Computed values

* cobalt blue (CoAl2O4): r2SCAN+U energy of formation -2.83 eV/atom; vs measured: formation enthalpy = -1948.9 kJ/mol (298 K)
* Nb2SnC (niobium tin carbide) in R-3m: r2SCAN meta-GGA energy of formation -0.40 eV/atom
* Ti15AuO32 in P-1: r2SCANh energy of formation -3.11 eV/atom
* CsSbSe2 in P21/c: r2SCAN meta-GGA energy of formation -0.85 eV/atom